Relaxed structures from a DFT study of Mo on In's site in InAl3As4 (P-43m)

They can include metastable forms and reference structures, such as a clean host or a free molecule. Learned potentials proposed many of the starting structures, and made any amorphous part.

A periodic cell (Al18As24In5Mo, charge +3), relaxed in r2SCAN with forces of up to 0.15 eV/Å left:
48
Lattice="-5.7807 -5.7807 5.7807 -5.7807 5.7807 5.7807 -5.7807 0 -11.5614" pbc="T T T"
As -7.171 -1.385 -10.163
Al -8.697 0.089 -8.636
As -7.295 1.53 -7.248
Al -8.628 -2.864 -5.846
In -5.788 -0.009 -5.748
Al -8.653 2.888 -5.7
As -10.156 -4.354 -4.37
As -7.296 -1.533 -4.271
As -10.049 1.483 -4.274
Al -11.623 -2.862 -2.858
Al -2.926 -0.052 -2.911
Al -8.656 -0.023 -2.882
Al -11.469 2.88 -2.869
Al -5.788 2.869 -2.882
As -7.288 -4.276 -1.529
As -10.029 -1.546 -1.526
As -4.305 -1.493 -1.499
As -13.037 1.527 -1.529
As -7.294 1.495 -1.502
As -10.051 4.304 -1.49
Al -8.671 -2.932 -0.001
In -11.515 -0.009 -0.033
In -5.819 -0.012 0.02
Al -8.667 2.878 -0.001
As -10.052 -4.277 1.525
As -13.03 -1.486 1.491
As -7.307 -1.545 1.52
As -10.044 1.496 1.495
As -4.31 1.527 1.524
As -7.285 4.309 1.482
Al -5.717 -2.864 2.852
Al -14.413 -0.051 2.905
Al -8.684 -0.024 2.875
Al -11.556 2.867 2.872
Al -5.87 2.885 2.864
As -10.041 -1.538 4.262
As -4.255 -1.497 4.256
As -7.291 1.483 4.267
As -7.19 -4.358 4.372
In -11.545 -0.009 5.736
Al -8.685 2.882 5.696
Mo -5.782 -5.757 5.776
Al -8.712 -2.863 5.843
In -5.775 0.011 5.772
As -10.046 1.526 7.249
As -7.299 -1.485 7.296
Al -8.641 0.087 8.63
As -10.175 -1.385 10.158

A periodic cell (Al18As24In5Mo, charge +1, atomic moments summing to 1.7 μB), relaxed in r2SCAN with forces of up to 0.14 eV/Å left:
48
Lattice="-5.7807 -5.7807 5.7807 -5.7807 5.7807 5.7807 -5.7807 0 -11.5614" pbc="T T T"
Al -8.672 0.042 -8.663
As -7.295 1.524 -7.265
Al -8.662 -2.882 -5.82
In -5.784 -0.003 -5.769
Al -8.673 2.904 -5.743
As -10.118 -4.33 -4.341
As -7.297 -1.521 -4.281
As -10.048 1.494 -4.274
Al -11.593 -2.885 -2.888
Al -8.663 -0.011 -2.889
Al -2.894 -0.025 -2.893
Al -11.519 2.902 -2.898
Al -5.778 2.878 -2.884
As -7.291 -4.279 -1.523
As -10.044 -1.53 -1.523
As -4.294 -1.502 -1.51
As -13.051 1.526 -1.528
As -7.284 1.495 -1.5
As -10.051 4.286 -1.497
Al -8.669 -2.91 -0.004
In -11.546 -0.004 -0.029
In -5.787 -0.004 0.018
Al -8.668 2.884 -0.003
As -1.448 -1.437 1.443
As -10.047 -4.279 1.515
As -13.042 -1.497 1.502
As -7.291 -1.527 1.513
As -10.053 1.496 1.494
As -4.29 1.528 1.526
As -7.287 4.29 1.488
Al -5.749 -2.885 2.881
Al -14.443 -0.026 2.886
Al -8.675 -0.012 2.881
Al -11.563 2.878 2.875
Al -5.824 2.906 2.894
As -7.224 -4.33 4.337
As -10.039 -1.526 4.27
As -4.264 -1.494 4.261
As -7.292 1.494 4.269
Al -8.667 2.901 5.739
Mo -5.783 -5.772 5.782
Al -8.677 -2.882 5.815
In -11.55 -0.005 5.756
In -5.778 0.01 5.776
As -7.295 -1.487 7.295
As -10.048 1.522 7.262
Al -8.67 0.044 8.659
As -10.118 -1.433 10.118

A periodic cell (Al18As24In5Mo, charge -1), relaxed in r2SCAN with forces of up to 0.13 eV/Å left:
48
Lattice="-5.7807 -5.7807 5.7807 -5.7807 5.7807 5.7807 -5.7807 0 -11.5614" pbc="T T T"
Al -8.655 -0.001 -8.684
As -7.289 1.519 -7.288
Al -8.692 -2.905 -5.784
In -5.782 0.002 -5.795
Al -8.686 2.911 -5.795
As -10.128 -4.355 -4.359
As -7.292 -1.508 -4.287
As -10.054 1.507 -4.28
Al -11.552 -2.908 -2.922
Al -5.784 -2.89 -2.897
Al -8.672 0 -2.898
Al -2.873 0.011 -2.875
Al -11.571 2.913 -2.915
As -7.29 -4.278 -1.511
As -10.053 -1.514 -1.517
As -4.277 -1.511 -1.516
As -13.063 1.52 -1.519
As -7.281 1.497 -1.5
As -10.048 4.277 -1.511
As -15.902 -1.424 -1.435
Al -8.67 -2.893 -0.003
In -11.57 -0.004 -0.019
In -5.763 -0.004 0.01
Al -8.669 2.895 -0.002
As -1.436 -1.423 1.431
As -10.051 -4.278 1.505
As -13.06 -1.507 1.509
As -7.284 -1.511 1.509
As -10.058 1.499 1.497
As -4.277 1.52 1.517
As -7.291 4.281 1.502
Al -11.558 -2.891 2.891
Al -5.788 -2.909 2.913
Al -14.466 0.011 2.869
Al -8.667 0.001 2.892
Al -5.771 2.916 2.91
As -10.045 -1.511 4.276
As -4.269 -1.501 4.266
As -7.287 1.508 4.276
As -7.217 -4.351 4.353
Mo -5.781 -5.777 5.774
Al -8.648 -2.903 5.779
In -11.554 0.001 5.781
In -5.778 0.001 5.776
Al -8.652 2.911 5.793
As -7.289 -1.496 7.289
As -10.052 1.519 7.28
Al -8.685 0.002 8.679

A periodic cell (Al18As24In5Mo, charge -1, atomic moments summing to 1.5 μB), relaxed in r2SCAN with forces of up to 0.10 eV/Å left:
48
Lattice="-5.7807 -5.7807 5.7807 -5.7807 5.7807 5.7807 -5.7807 0 -11.5614" pbc="T T T"
As -7.283 1.508 -7.299
Al -8.674 -2.91 -5.79
In -5.771 0.01 -5.794
Al -8.662 2.914 -5.807
As -10.109 -4.361 -4.39
As -7.289 -1.493 -4.295
As -10.051 1.522 -4.294
Al -11.546 -2.931 -2.939
Al -5.793 -2.883 -2.904
Al -14.433 0.003 -2.897
Al -8.673 0.012 -2.905
Al -2.876 0.007 -2.853
Al -11.569 2.927 -2.926
As -7.3 -4.274 -1.523
As -10.049 -1.518 -1.53
As -4.293 -1.509 -1.508
As -15.835 -1.415 -1.47
As -13.049 1.523 -1.53
As -7.282 1.505 -1.501
As -10.044 4.284 -1.52
Al -8.668 -2.884 -0.002
In -11.556 -0.001 -0.031
In -5.777 0.002 0.02
Al -8.67 2.901 -0.002
As -10.041 -4.274 1.516
As -13.045 -1.505 1.5
As -7.284 -1.514 1.521
As -1.515 -1.425 1.473
As -10.058 1.505 1.497
As -4.291 1.526 1.527
As -7.296 4.288 1.512
Al -14.463 0.006 2.847
Al -11.549 -2.884 2.896
Al -5.792 -2.932 2.931
Al -8.665 0.011 2.898
Al -2.907 0.005 2.892
Al -5.773 2.932 2.923
As -10.047 -1.499 4.284
As -4.278 -1.513 4.277
As -7.291 1.523 4.288
As -7.226 -4.363 4.381
Al -8.661 -2.911 5.783
In -11.566 0.007 5.78
In -5.779 -0.005 5.775
Al -8.681 2.91 5.803
Mo -5.784 5.711 5.785
As -7.278 -1.508 7.277
As -10.059 1.501 7.293

A periodic cell (Al18As24In5Mo, charge -3), relaxed in r2SCAN:
48
Lattice="-5.7807 -5.7807 5.7807 -5.7807 5.7807 5.7807 -5.7807 0 -11.5614" pbc="T T T"
As -10.043 -1.506 -7.291
As -7.281 1.513 -7.318
Al -8.706 -2.932 -5.776
In -5.764 0.022 -5.797
Al -8.657 2.929 -5.831
Mo -11.569 5.672 -5.77
As -10.141 -4.406 -4.426
As -7.298 -1.48 -4.308
As -10.042 1.543 -4.3
Al -11.529 -2.952 -2.981
Al -5.793 -2.848 -2.909
Al -14.438 0.01 -2.879
Al -8.667 0.029 -2.908
Al -11.578 2.934 -2.931
Al -2.868 0.046 -2.847
As -7.29 -4.252 -1.522
As -10.053 -1.507 -1.545
As -4.288 -1.497 -1.513
As -15.84 -1.392 -1.463
As -13.049 1.53 -1.525
As -7.271 1.528 -1.512
As -10.036 4.298 -1.534
Al -8.656 -2.834 -0.01
In -11.545 0.007 -0.034
In -5.775 0.01 0.013
Al -8.663 2.928 -0.009
As -10.03 -4.246 1.5
As -13.035 -1.495 1.495
As -7.26 -1.504 1.526
As -1.507 -1.419 1.466
As -10.052 1.527 1.495
As -4.285 1.538 1.513
As -7.295 4.304 1.511
Al -14.456 0.039 2.828
Al -11.534 -2.851 2.886
Al -8.655 0.026 2.886
Al -2.89 0.019 2.859
Al -5.752 2.948 2.922
Al -5.786 -2.955 2.961
As -10.021 -1.491 4.282
As -7.291 1.545 4.285
As -7.172 -4.409 4.404
Al -8.613 -2.935 5.756
In -11.553 0.013 5.77
In -5.77 0.006 5.765
Al -8.677 2.923 5.811
As -7.271 -1.502 7.268
As -10.045 1.505 7.3

A periodic cell (Al18As24In5Mo, charge -3, atomic moments summing to 0.8 μB), relaxed in r2SCAN:
48
Lattice="-5.7807 -5.7807 5.7807 -5.7807 5.7807 5.7807 -5.7807 0 -11.5614" pbc="T T T"
As -7.306 1.518 -7.298
Al -8.709 -2.95 -5.769
In -5.793 0.018 -5.807
Al -8.688 2.948 -5.819
As -10.128 -4.408 -4.366
As -13.052 -1.531 -4.285
As -7.304 -1.497 -4.297
As -10.064 1.535 -4.297
Al -11.529 -2.949 -2.942
Al -5.8 -2.88 -2.895
Al -14.443 -0.031 -2.89
Al -8.683 0.027 -2.914
Al -2.866 0.024 -2.873
Al -11.587 2.945 -2.924
As -7.288 -4.268 -1.496
As -10.051 -1.506 -1.526
As -4.28 -1.506 -1.525
As -15.875 -1.386 -1.459
As -13.057 1.508 -1.529
As -7.282 1.509 -1.503
As -10.043 4.281 -1.509
Al -8.667 -2.871 0.003
In -11.571 -0.005 -0.02
In -5.761 0.002 0.011
Al -8.674 2.894 0
As -10.058 -4.27 1.496
As -13.058 -1.504 1.519
As -7.278 -1.499 1.523
As -1.471 -1.401 1.461
As -10.066 1.509 1.505
As -4.28 1.515 1.527
As -7.296 4.282 1.499
Al -5.801 -2.952 2.93
Al -11.548 -2.881 2.89
Al -14.47 0.026 2.863
Al -8.655 0.03 2.907
Al -2.891 -0.026 2.883
Al -5.754 2.95 2.923
As -10.035 -1.5 4.283
As -4.278 -1.535 4.273
As -7.278 1.537 4.295
As -7.211 -4.401 4.351
Al -8.628 -2.944 5.759
In -11.547 0.013 5.792
In -5.776 -0.027 5.773
Al -8.655 2.943 5.815
Mo -5.788 5.735 5.78
As -10.033 1.51 7.289

A periodic cell (Al18As24In5Mo, charge -2, atomic moments summing to 0.5 μB), relaxed in r2SCAN:
48
Lattice="-5.7807 -5.7807 5.7807 -5.7807 5.7807 5.7807 -5.7807 0 -11.5614" pbc="T T T"
As -7.29 1.516 -7.302
Al -8.706 -2.927 -5.774
In -5.779 0.011 -5.8
Al -8.677 2.919 -5.815
As -10.144 -4.386 -4.397
As -7.296 -1.497 -4.297
As -10.056 1.524 -4.289
Al -11.539 -2.937 -2.951
Al -5.793 -2.877 -2.9
Al -14.448 -0.004 -2.885
Al -8.676 0.013 -2.905
Al -2.865 0.029 -2.854
Al -11.585 2.925 -2.921
As -7.295 -4.272 -1.513
As -10.056 -1.512 -1.525
As -4.283 -1.509 -1.515
As -15.859 -1.409 -1.461
As -13.061 1.521 -1.52
As -7.281 1.507 -1.504
As -10.044 4.282 -1.52
Al -8.667 -2.873 -0.002
In -11.567 -0.001 -0.023
In -5.766 0.002 0.013
Al -8.67 2.906 -0.002
As -10.045 -4.272 1.506
As -13.055 -1.506 1.508
As -7.276 -1.509 1.518
As -1.492 -1.422 1.464
As -10.059 1.506 1.5
As -4.281 1.524 1.517
As -7.297 4.286 1.51
Al -14.472 0.028 2.847
Al -11.548 -2.877 2.891
Al -5.797 -2.939 2.943
Al -8.661 0.012 2.898
Al -2.893 -0.001 2.88
Al -5.758 2.931 2.92
As -10.039 -1.502 4.284
As -4.275 -1.512 4.275
As -7.287 1.526 4.286
As -7.192 -4.387 4.388
Al -8.63 -2.927 5.766
In -11.557 0.006 5.785
In -5.778 -0.008 5.775
Al -8.668 2.915 5.81
Mo -5.786 5.7 5.785
As -7.28 -1.508 7.278
As -10.053 1.509 7.295

A periodic cell (Al18As24In5Mo, charge -2, atomic moments summing to 2.1 μB), relaxed in r2SCAN:
48
Lattice="-5.7807 -5.7807 5.7807 -5.7807 5.7807 5.7807 -5.7807 0 -11.5614" pbc="T T T"
As -7.261 -1.408 -10.077
As -7.307 1.515 -7.293
Al -8.696 -2.948 -5.769
In -5.796 0.012 -5.808
Al -8.692 2.947 -5.818
As -10.075 -4.394 -4.317
As -13.052 -1.532 -4.287
As -7.299 -1.5 -4.295
As -10.061 1.531 -4.293
Al -11.534 -2.953 -2.932
Al -5.794 -2.877 -2.893
Al -14.441 -0.026 -2.894
Al -8.681 0.018 -2.911
Al -2.89 0.01 -2.9
Al -11.585 2.936 -2.917
As -7.274 -4.266 -1.487
As -10.055 -1.507 -1.526
As -4.277 -1.505 -1.52
As -13.055 1.504 -1.525
As -7.284 1.509 -1.507
As -10.046 4.276 -1.505
Al -8.669 -2.871 0
In -11.564 -0.004 -0.016
In -5.769 0.001 0.007
Mo -0.017 0.001 0.002
Al -8.67 2.895 0
As -10.069 -4.267 1.485
As -13.06 -1.501 1.513
As -7.28 -1.501 1.518
As -10.06 1.51 1.506
As -4.283 1.512 1.521
As -7.291 4.279 1.498
Al -11.552 -2.879 2.887
Al -5.797 -2.949 2.916
Al -14.449 0.012 2.891
Al -8.658 0.02 2.905
Al -2.898 -0.02 2.891
Al -5.751 2.946 2.919
As -7.262 -4.382 4.291
As -10.039 -1.505 4.283
As -4.282 -1.535 4.28
As -7.278 1.532 4.287
Al -8.639 -2.944 5.76
In -11.541 0.008 5.794
In -5.778 -0.017 5.775
Al -8.649 2.94 5.81
As -10.03 1.508 7.285
As -10.091 -1.387 10.092

A periodic cell (Al18As24In5Mo, atomic moments summing to 0.9 μB), relaxed in r2SCAN with forces of up to 0.13 eV/Å left:
48
Lattice="-5.7807 -5.7807 5.7807 -5.7807 5.7807 5.7807 -5.7807 0 -11.5614" pbc="T T T"
Al -8.655 0.02 -8.678
As -7.283 1.516 -7.278
As -10.122 4.341 -7.214
Al -8.671 -2.888 -5.8
In -5.773 0.003 -5.778
Al -8.677 2.902 -5.774
As -10.121 -4.335 -4.358
As -7.289 -1.507 -4.285
As -10.05 1.499 -4.276
Al -11.57 -2.898 -2.906
Al -8.665 -0.003 -2.892
Al -2.876 -0.01 -2.875
Al -11.546 2.907 -2.908
Al -5.776 2.887 -2.886
As -7.299 -4.277 -1.526
As -10.048 -1.52 -1.52
As -4.284 -1.508 -1.51
As -13.06 1.522 -1.525
As -7.28 1.498 -1.498
As -10.049 4.281 -1.506
Al -8.669 -2.899 -0.003
In -11.56 -0.004 -0.027
In -5.773 -0.002 0.016
Al -8.669 2.891 -0.003
As -10.041 -4.278 1.518
As -13.052 -1.504 1.502
As -7.287 -1.516 1.51
As -10.058 1.498 1.493
As -4.28 1.524 1.522
As -7.287 4.285 1.497
Al -5.773 -2.899 2.899
Al -14.462 -0.01 2.867
Al -8.673 -0.004 2.885
Al -11.565 2.888 2.877
Al -5.796 2.909 2.904
As -10.048 -1.51 4.275
As -4.263 -1.496 4.258
As -7.29 1.499 4.272
As -7.222 -4.335 4.354
Mo -5.782 -5.778 5.78
Al -8.668 -2.888 5.794
In -11.562 0.003 5.765
In -5.778 0.002 5.776
Al -8.663 2.899 5.771
As -7.223 4.34 7.214
As -7.297 -1.49 7.297
As -10.058 1.514 7.274
Al -8.686 0.02 8.676

A periodic cell (Al18As24In5Mo, atomic moments summing to 2.4 μB), relaxed in r2SCAN with forces of up to 0.11 eV/Å left:
48
Lattice="-5.7807 -5.7807 5.7807 -5.7807 5.7807 5.7807 -5.7807 0 -11.5614" pbc="T T T"
As -7.287 1.51 -7.289
Al -8.661 -2.902 -5.808
In -5.774 0.001 -5.788
Al -8.651 2.916 -5.786
As -10.095 -4.352 -4.38
As -7.292 -1.506 -4.293
As -10.048 1.526 -4.294
Al -11.562 -2.926 -2.932
Al -5.791 -2.893 -2.905
Al -14.404 0.022 -2.924
Al -8.671 0.007 -2.905
Al -2.896 -0.004 -2.865
Al -11.548 2.936 -2.926
As -7.293 -4.277 -1.52
As -10.045 -1.53 -1.539
As -4.305 -1.503 -1.505
As -15.796 -1.415 -1.498
As -13.036 1.531 -1.54
As -7.284 1.5 -1.501
As -10.04 4.289 -1.517
Al -8.669 -2.894 -0.003
In -11.543 -0.002 -0.04
In -5.791 -0.001 0.03
Al -8.669 2.893 -0.003
As -10.046 -4.277 1.513
As -13.033 -1.5 1.496
As -7.289 -1.527 1.531
As -1.551 -1.42 1.496
As -10.054 1.5 1.495
As -4.305 1.533 1.537
As -7.298 4.294 1.507
Al -11.55 -2.892 2.897
Al -5.777 -2.927 2.924
Al -14.443 -0.005 2.859
Al -8.668 0.006 2.897
Al -2.937 0.022 2.921
Al -5.796 2.939 2.922
As -10.042 -1.511 4.283
As -4.288 -1.513 4.288
As -7.294 1.526 4.289
As -7.243 -4.353 4.374
Al -8.676 -2.903 5.804
In -11.561 -0.002 5.774
In -5.779 0.009 5.776
Al -8.691 2.913 5.782
Mo -5.782 5.695 5.782
As -7.269 -1.508 7.269
As -10.056 1.506 7.284

A periodic cell (Al18As24In5Mo, charge +2, atomic moments summing to 0.9 μB), relaxed in r2SCAN with forces of up to 0.14 eV/Å left:
48
Lattice="-5.7807 -5.7807 5.7807 -5.7807 5.7807 5.7807 -5.7807 0 -11.5614" pbc="T T T"
Al -8.673 0.063 -8.662
As -7.285 1.521 -7.263
Al -8.632 -2.877 -5.844
In -5.772 -0.004 -5.762
Al -8.651 2.894 -5.727
As -10.139 -4.325 -4.381
As -7.292 -1.524 -4.291
As -10.039 1.487 -4.281
Al -11.598 -2.878 -2.876
Al -8.649 -0.017 -2.892
Al -2.902 -0.045 -2.904
Al -11.487 2.892 -2.892
Al -5.773 2.875 -2.885
As -7.293 -4.277 -1.541
As -10.032 -1.535 -1.531
As -4.3 -1.501 -1.513
As -13.036 1.519 -1.539
As -7.281 1.496 -1.508
As -10.045 4.293 -1.499
Al -8.663 -2.916 -0.01
In -11.524 -0.007 -0.036
In -5.798 -0.007 0.012
Al -8.665 2.882 -0.011
As -10.036 -4.275 1.52
As -13.025 -1.495 1.491
As -7.29 -1.534 1.509
As -10.046 1.498 1.489
As -4.296 1.525 1.521
As -7.285 4.298 1.474
Al -5.73 -2.882 2.854
Al -14.428 -0.045 2.882
Al -8.676 -0.018 2.869
Al -11.56 2.876 2.862
Al -5.845 2.899 2.87
As -4.25 -1.502 4.244
As -10.033 -1.529 4.264
As -7.288 1.489 4.259
As -7.19 -4.327 4.362
As -4.376 4.337 4.37
In -11.552 -0.008 5.733
Al -8.677 2.889 5.709
Mo -5.779 -5.77 5.777
Al -8.693 -2.876 5.825
In -5.769 0.012 5.764
As -10.047 1.513 7.245
As -7.182 4.331 7.18
As -7.292 -1.492 7.293
Al -8.655 0.06 8.64

A periodic cell (Al18As24In5Mo, charge -2, atomic moments summing to 2.4 μB), relaxed in r2SCAN with forces of up to 0.14 eV/Å left:
48
Lattice="-5.7807 -5.7807 5.7807 -5.7807 5.7807 5.7807 -5.7807 0 -11.5614" pbc="T T T"
As -10.003 -1.488 -7.292
As -7.341 1.51 -7.345
Al -8.693 -2.913 -5.783
In -5.853 0.003 -5.838
Al -8.712 2.894 -5.812
As -10.058 -4.367 -4.341
As -7.296 -1.511 -4.282
As -10.1 1.495 -4.317
Al -11.56 -2.954 -2.957
Al -11.617 2.945 -2.984
Al -5.822 -2.911 -2.884
Al -8.703 0.002 -2.923
Al -3.041 -0.039 -2.927
Al -5.809 2.884 -2.904
As -10.083 -1.521 -1.554
As -13.086 1.525 -1.57
As -7.353 -4.266 -1.502
As -4.364 -1.519 -1.487
As -7.33 1.508 -1.524
As -10.099 4.266 -1.529
In -11.598 0.003 -0.068
Al -8.682 -2.82 0.034
Al -8.716 2.889 -0.018
In -5.925 -0.046 0.052
As -1.403 -1.352 1.334
As -10.139 -4.278 1.436
As -13.084 -1.507 1.478
As -10.104 1.493 1.476
As -4.356 1.505 1.5
As -7.345 4.279 1.504
As -7.259 -1.612 1.606
Al -8.683 -0.044 2.818
Al -2.888 -0.022 2.791
Al -14.476 -0.015 2.882
Al -5.818 2.905 2.921
Al -5.252 -3.618 3.592
As -7.575 -4.229 4.155
As -10.134 -1.466 4.268
As -7.347 1.506 4.257
Mo -5.78 -5.487 5.481
In -5.818 -0.028 5.718
Al -8.781 -2.893 5.774
In -11.617 0.036 5.794
Al -8.663 2.95 5.791
As -7.291 -1.559 7.239
As -10.009 1.473 7.248
Al -8.679 -0.047 8.642
As -10.102 -1.449 10.096

A periodic cell (Al18As24In5Mo, charge -2, atomic moments summing to 0.9 μB), relaxed in r2SCAN with forces of up to 0.14 eV/Å left:
48
Lattice="-5.7807 -5.7807 5.7807 -5.7807 5.7807 5.7807 -5.7807 0 -11.5614" pbc="T T T"
As -10.019 -1.532 -7.32
As -7.338 1.519 -7.345
Al -8.652 -2.847 -5.778
In -5.822 0.041 -5.824
Al -8.743 2.91 -5.84
As -10.085 -4.293 -4.393
As -7.275 -1.465 -4.274
As -10.114 1.506 -4.335
Al -11.576 -2.929 -2.96
Al -11.623 2.949 -2.987
Al -5.831 -2.899 -2.882
Al -8.716 0.024 -2.926
Al -3.009 -0.028 -2.896
Al -5.833 2.897 -2.909
As -10.093 -1.509 -1.561
As -13.102 1.538 -1.584
As -7.366 -4.267 -1.513
As -4.366 -1.521 -1.485
As -7.337 1.513 -1.517
As -10.11 4.285 -1.542
In -11.613 0.015 -0.078
Al -8.686 -2.804 0.027
Al -8.736 2.897 -0.026
In -5.927 -0.054 0.058
As -1.431 -1.35 1.338
As -10.107 -4.255 1.472
As -13.11 -1.495 1.462
As -10.126 1.505 1.473
As -4.363 1.503 1.504
As -7.364 4.283 1.49
As -7.286 -1.597 1.601
Al -8.702 -0.036 2.81
Al -2.903 -0.025 2.809
Al -14.513 0.012 2.851
Al -5.849 2.896 2.897
Al -5.126 -3.825 3.777
As -7.462 -4.325 4.272
As -10.131 -1.484 4.263
As -7.36 1.506 4.26
Mo -5.706 -5.621 5.572
In -5.797 -0.038 5.68
Al -8.767 -2.913 5.762
In -11.618 0.027 5.79
Al -8.686 2.933 5.805
As -7.271 -1.555 7.199
As -10.049 1.484 7.27
Al -8.647 -0.046 8.57
As -10.103 -1.422 10.005

A periodic cell (Al18As24In5Mo, charge -2, atomic moments summing to 3.5 μB), relaxed in r2SCAN:
48
Lattice="-5.7807 -5.7807 5.7807 -5.7807 5.7807 5.7807 -5.7807 0 -11.5614" pbc="T T T"
As -7.315 1.484 -7.315
Al -8.731 -2.925 -5.775
In -5.804 -0.006 -5.819
Al -8.724 2.886 -5.835
As -10.104 -4.294 -4.299
As -7.305 -1.504 -4.299
As -10.087 1.493 -4.294
Al -11.578 -2.922 -2.93
Al -5.812 -2.89 -2.899
Al -8.703 -0.007 -2.911
Al -2.889 0.018 -2.886
Al -11.626 2.881 -2.924
Al -5.811 2.892 -2.917
As -7.313 -4.283 -1.508
As -10.093 -1.502 -1.514
As -4.283 -1.524 -1.527
As -13.113 1.485 -1.511
As -7.309 1.497 -1.521
As -10.082 4.254 -1.535
Al -8.7 -2.882 -0.015
In -11.612 -0.012 -0.012
In -5.787 -0.014 -0.029
Mo -0.026 0.007 -0.024
Al -8.7 2.887 -0.017
As -10.088 -4.283 1.478
As -13.115 -1.519 1.489
As -7.305 -1.498 1.479
As -10.092 1.496 1.487
As -4.288 1.483 1.475
As -7.315 4.257 1.497
Al -2.887 -0.048 2.838
Al -5.823 -2.92 2.896
Al -14.509 0.019 2.852
Al -8.696 -0.005 2.878
Al -5.774 2.881 2.887
As -7.298 -4.292 4.264
As -10.093 -1.507 4.26
As -4.297 -1.521 4.254
As -7.312 1.495 4.261
As -4.333 4.27 4.278
Al -8.669 -2.922 5.741
In -11.59 -0.006 5.78
In -5.808 -0.033 5.76
Al -8.674 2.887 5.802
As -7.28 4.275 7.243
As -7.317 -1.519 7.271
As -10.086 1.486 7.283
Al -8.73 -0.047 8.687

A periodic cell (Al36As48In11Mo, charge +1, atomic moments summing to 1.7 μB), relaxed in r2SCAN:
96
Lattice="5.7807 11.5614 5.7807 5.7807 5.7807 -11.5614 -5.7807 11.5614 -5.7807" pbc="T T T"
As 1.427 18.773 -15.912
Al 2.899 11.545 -14.44
Al 0.032 14.454 -14.448
Al 2.889 17.312 -14.449
As 4.264 13.08 -13.074
As 1.502 15.842 -13.05
As 4.258 18.851 -13.08
As 4.26 24.619 -13.078
In -0.001 11.577 -11.555
In 5.777 11.588 -11.562
Al 2.892 14.453 -11.552
In 5.78 17.348 -11.559
Al 2.886 20.226 -11.559
In 5.778 23.125 -11.561
Mo 5.783 28.886 -11.555
Al 2.894 8.671 -11.521
In -0.004 17.354 -11.55
As 4.275 10.077 -10.056
As -1.506 15.84 -10.056
As 4.274 15.845 -10.055
As 4.28 21.612 -10.06
As 1.507 13.075 -10.048
As 7.29 13.076 -10.048
As 1.508 18.851 -10.046
As 7.301 18.852 -10.037
As 7.295 24.616 -10.044
Al 2.884 5.818 -8.671
Al -0.015 8.686 -8.658
Al 5.744 8.668 -8.676
Al 8.658 11.543 -8.68
Al -2.895 11.6 -8.673
Al 2.884 11.565 -8.664
Al 0.006 14.466 -8.669
Al 5.774 14.454 -8.673
Al 2.888 17.34 -8.663
Al 8.673 17.314 -8.666
Al 5.781 20.23 -8.663
Al 2.897 23.118 -8.678
As 4.263 7.297 -7.278
As 7.277 10.034 -7.3
As 1.503 10.059 -7.283
As -1.502 13.078 -7.294
As 4.265 13.08 -7.29
As 1.5 15.848 -7.271
As 7.27 15.844 -7.283
As 4.258 18.864 -7.284
As 1.504 21.628 -7.287
As 7.296 21.6 -7.269
As 4.275 24.643 -7.306
As 10.138 18.77 -7.2
Al 2.9 2.905 -5.792
In 0.003 5.795 -5.778
Al 2.888 8.685 -5.77
In 0.008 11.574 -5.782
In 5.785 11.573 -5.795
Al -2.899 14.45 -5.812
Al 2.888 14.458 -5.773
Al 8.668 14.455 -5.811
In -0.017 17.354 -5.773
In 5.764 17.357 -5.781
Al 2.875 20.241 -5.774
Al -2.891 8.674 -5.744
As 1.51 7.295 -4.269
As -1.492 10.062 -4.276
As 4.288 10.067 -4.278
As 1.512 13.071 -4.268
As 7.304 13.08 -4.279
As -1.522 15.817 -4.281
As 4.271 15.849 -4.273
As 10.123 15.908 -4.339
As 1.497 18.861 -4.252
As 7.267 18.862 -4.265
As 4.254 21.632 -4.266
Al 0.037 2.89 -2.884
Al 2.894 5.784 -2.893
Al 0.005 8.673 -2.884
Al 5.784 8.677 -2.889
Al 2.895 11.559 -2.89
Al -0.003 14.446 -2.891
Al 5.782 14.46 -2.901
Al 2.88 17.337 -2.879
Al -0.036 20.237 -2.888
As 1.503 4.295 -1.502
As 4.268 7.299 -1.511
As 1.503 10.064 -1.503
As 4.272 13.082 -1.519
As 1.498 15.83 -1.497
As 7.292 15.85 -1.522
As 4.252 18.862 -1.501
As 1.436 21.689 -1.435
Al 2.884 8.673 -0.003
In 5.777 11.576 -0.013
Al 2.894 14.448 0.005
As 4.275 10.063 1.492
As 7.292 13.081 1.49
As 4.289 15.819 1.518
